With HSE03+SOC, we obtain for AlHf$_{2}$Zr$_{3}$C$_{2}$ in P3m1 an electronic density of states near the Fermi level (within about 0.2 eV) of 0.331 states/eV per atom.

With BEEF-vdW, we obtain for V$_{3}$HfN$_{4}$ in I4/mmm an electronic density of states near the Fermi level (within about 0.2 eV) of 0.907 states/eV per atom.

With SCAN, we obtain for ordered SnSe$_{0.5}$Te$_{0.5}$ in Pmmn an electronic density of states near the Fermi level (within about 0.2 eV) of 0.138 states/eV per atom.

With DFT-PBEsol, we obtain for Ba3LaN4 in I4/mmm an electronic density of states near the Fermi level (within about 0.2 eV) of 0.402 states/eV per atom, a G$_{Hill}$ of 38.86 GPa, a polycrystalline Young's modulus (Hill) of 98.72 GPa, a single-crystal elastic constant C11 of 112.2 GPa, a single-crystal elastic constant C12 of 29.69 GPa and a single-crystal elastic constant C13 of 49.64 GPa.

Calculations on ordered YTe$_{0.5}$Se$_{0.5}$ in R3m with r2SCAN+SOC yield an electronic density of states near the Fermi level (within about 0.2 eV) of 0.182 states/eV per atom.

Calculations on LaScNi4In2 in P-6m2 (on the lattice of LaYNi4In2) with DFT-r2SCAN yield an electronic density of states near the Fermi level (within about 0.2 eV) of 0.651 states/eV per atom.

Calculations on rutile molybdenum dioxide in P4$_{2}$/mnm with DFT-r2SCAN yield an electronic density of states near the Fermi level (within about 0.2 eV) of 0.205 states/eV per atom, a DOS spin polarization near E$_{F}$ of 100 % and a maximum site-projected spin moment of 1.364 Bohr magnetons.

Calculations on EuGe2-type barium disilicide (-1.2% [0001] uniaxial strain) with DFT-PBEsol yield an electronic density of states near the Fermi level (within about 0.2 eV) of 0.394 states/eV per atom, a mean carrier speed at the Fermi energy of 5.858 10⁵ m/s, an energy difference ΔE with respect to the unstrained lattice of 0.593 meV per atom and a longitudinal stress in uniaxial tension (+) or compression (−) of -0.739 GPa.